Calculated properties

amorphous phase of In-Ga-Zn-O with 2:1:2 cation stoichiometry, O atom (bonded to 1 In, 1 Ga and 2 Zn; 2.72 Å from the defect) at an O vacancy holding one H (charge -1; as H on metal; the missing O was bonded to 2 In and 1 Ga; nearest metals Ga at 1.6 Å, In at 1.6 Å, In at 2.8 Å, Ga at 3.2 Å and Zn at 3.5 Å) by LAK on r²SCAN geometries (remark: such values missed their lab check; a learned potential made the glass; it may ionize in a larger cell; metals trap two of the electrons, and in HSE06 such forms are almost never as stable as charge +1) => ¹⁷O quadrupolar coupling constant C_Q -1.72 MHz
low-density non-crystalline InGaZnO₄ (mass density 5.53 g/cm³), O atom (bonded to 1 In, 1 Ga and 2 Zn; 3.02 Å from the defect) at an O vacancy with one H 2.2 Å away (charge -1; as H on metal; the missing O was bonded to 2 In and 1 Ga; the metals nearest to the vacant site are In at 1.4 Å, In at 1.9 Å, Ga at 2.9 Å, Zn at 3.0 Å and Ga at 3.1 Å) by LAK on r²SCAN geometries (remark: such values missed their lab check; a learned potential made the glass; it may ionize in a larger cell; metals trap two of the electrons, and in HSE06 such forms are almost never as stable as charge +1) => ¹⁷O quadrupolar coupling constant C_Q -3.31 MHz
amorphous phase of In-Ga-Zn-O with 2:1:1 cation stoichiometry, O atom (bonded to 2 In, 1 Ga and 1 Zn; to 3 In without the defect; 2.45 Å from the defect) at interstitial H (charge -1; as H on metal; nearest metals In at 1.8 Å, In at 1.9 Å, Zn at 2.7 Å, Zn at 3.0 Å and In at 3.2 Å) by LAK on r²SCAN geometries (remark: such values missed their lab check; a learned potential made the glass; usually not the lowest form at this charge) => ¹⁷O quadrupolar coupling constant C_Q 3.15 MHz
amorphous In-Zn mixed oxide with a molar In-to-Zn ratio of 5:1, O atom (bonded to 3 In; 2.61 Å from the defect) at interstitial H (charge +1; as a hydroxyl; nearest metals In at 2.4 Å, In at 2.6 Å, Zn at 2.8 Å, In at 2.8 Å and In at 2.8 Å) by HSE06 on r²SCAN geometries (remark: such values missed their lab check; a learned potential made the glass) => ¹⁷O quadrupolar coupling constant C_Q 5.18 MHz
amorphous In-Zn mixed oxide with a molar In-to-Zn ratio of 2:1, O atom (bonded to 1 In and 2 Zn; 2.92 Å from the defect) at interstitial H (charge -1; as a hydroxyl; nearest metals Zn at 2.5 Å, Zn at 2.6 Å, Zn at 2.6 Å, In at 2.7 Å and In at 2.8 Å) by DFT (r2SCAN) (remark: such values missed their lab check; a learned potential made the glass; it may ionize in a larger cell; metals trap two of the electrons, and in HSE06 such forms are almost never as stable as charge +1) => ¹⁷O quadrupolar coupling constant C_Q 5.88 MHz, EFG asymmetry parameter η 0.37
amorphous phase of In-Ga-Zn-O with 1:1:2 cation stoichiometry, O atom (bonded to 1 In and 3 Zn; 2.78 Å from the defect) at an O vacancy holding two H (charge 0; as two H on metals; the missing O was bonded to 2 In and 2 Zn; nearest metals Zn at 1.8 Å, In at 2.2 Å, In at 2.4 Å, Zn at 2.6 Å and Ga at 3.3 Å) by HSE06 on r²SCAN geometries (remark: such values missed their lab check; a learned potential made the glass) => ¹⁷O quadrupolar coupling constant C_Q 3.11 MHz
amorphous In-Ga oxide (In:Ga = 3:1), O atom (bonded to 1 In and 2 Ga at 1.92 to 2.13 Å), defect-free, quenched sample 7 by DFT (r2SCAN) (remark: such values missed their lab check; a learned potential made the glass) => ¹⁷O quadrupolar coupling constant C_Q 2.70 MHz, EFG asymmetry parameter η 0.25
amorphous In-Ga mixed oxide with a molar In-to-Ga ratio of 1:2, O atom (bonded to 2 In and 1 Ga; 2.78 Å from the defect) at interstitial H (charge -1; as H on metal; nearest metals Ga at 1.5 Å, In at 2.7 Å, Ga at 2.8 Å, Ga at 3.5 Å and Ga at 3.6 Å) by DFT (r2SCAN) (remark: such values missed their lab check; a learned potential made the glass; usually not the lowest form at this charge; includes a lasting rearrangement of the glass) => ¹⁷O quadrupolar coupling constant C_Q 4.35 MHz, EFG asymmetry parameter η 0.14
amorphous Ga₂O₃, O atom (bonded to 3 Ga at 1.83 to 2.00 Å), sample 8, generated by quenching, no defect introduced by HSE06 on r²SCAN geometries (remark: such values missed their lab check; a learned potential made the glass) => ¹⁷O quadrupolar coupling constant C_Q 5.72 MHz
amorphous In-Ga oxide (In:Ga = 1:5), O atom (bonded to 1 In and 3 Ga at 1.87 to 2.60 Å), defect-free, quenched sample 6 by HSE06 on r²SCAN geometries (remark: such values missed their lab check; a learned potential made the glass) => ¹⁷O quadrupolar coupling constant C_Q 5.41 MHz
amorphous phase of In-Ga-Zn-O with 1:4:1 cation stoichiometry, O atom (bonded to 1 In and 2 Ga; 3.93 Å from the defect) at an O vacancy (charge 0; the missing O was bonded to 1 In and 2 Ga; nearest metals Ga at 1.8 Å, In at 1.8 Å, Ga at 2.6 Å, Ga at 3.3 Å and Ga at 3.3 Å) by LAK on r²SCAN geometries (remark: such values missed their lab check; a learned potential made the glass) => ¹⁷O quadrupolar coupling constant C_Q 5.86 MHz
amorphous phase of In-Ga-Zn-O with 2:1:3 cation stoichiometry, O atom (bonded to 1 In, 1 Ga and 1 Zn; 3.04 Å from the defect) at an O vacancy holding two H (charge +2; as one H on metal and a hydroxyl; the missing O was bonded to 1 Ga and 3 Zn; nearest metals Zn at 1.9 Å, Zn at 2.0 Å, Zn at 2.3 Å, Ga at 3.1 Å and Zn at 3.4 Å) by LAK on r²SCAN geometries (remark: such values missed their lab check; a learned potential made the glass) => ¹⁷O quadrupolar coupling constant C_Q 5.19 MHz
amorphous In-Zn mixed oxide with a molar In-to-Zn ratio of 1:3, O atom (bonded to 4 Zn; 3.52 Å from the defect) at interstitial H (charge -1; as a hydroxyl; nearest metals Zn at 2.3 Å, Zn at 2.4 Å, Zn at 2.5 Å, Zn at 2.5 Å and Zn at 2.5 Å) by HSE06 on r²SCAN geometries (remark: such values missed their lab check; a learned potential made the glass; it may ionize in a larger cell; metals trap two of the electrons, and in HSE06 such forms are almost never as stable as charge +1) => ¹⁷O quadrupolar coupling constant C_Q 1.68 MHz
amorphous In-Ga mixed oxide with a molar In-to-Ga ratio of 1:1, O atom (bonded to 1 In and 2 Ga; 3.49 Å from the defect) at an O vacancy (charge +2; the missing O was bonded to 1 In and 2 Ga; nearest metals In at 2.2 Å, Ga at 2.4 Å, Ga at 2.8 Å, In at 2.9 Å and In at 3.4 Å) by LAK on r²SCAN geometries (remark: such values missed their lab check; a learned potential made the glass; includes a lasting rearrangement of the glass) => ¹⁷O quadrupolar coupling constant C_Q 4.54 MHz
amorphous phase of In-Ga-Zn-O with 10:1:1 cation stoichiometry, O atom (neighbours In at 2.06 Å (which has 5 O), In at 2.09 Å (6 O), In at 2.09 Å (6 O); 2.95 Å from the defect) at an O vacancy (charge 0; the missing O was bonded to 4 In; nearest metals In at 1.7 Å, In at 2.0 Å, In at 2.5 Å, In at 2.9 Å and Zn at 3.7 Å) by DFT (r2SCAN) (remark: such values missed their lab check; a learned potential made the glass) => ¹⁷O quadrupolar coupling constant C_Q 4.86 MHz, EFG asymmetry parameter η 0.74
amorphous Ga-Zn mixed oxide with a molar Ga-to-Zn ratio of 5:1, O atom (bonded to 3 Ga at 1.86 to 1.95 Å), sample 3, generated by quenching, no defect introduced by DFT (r2SCAN) (remark: such values missed their lab check; a learned potential made the glass) => ¹⁷O quadrupolar coupling constant C_Q 5.95 MHz, EFG asymmetry parameter η 0.20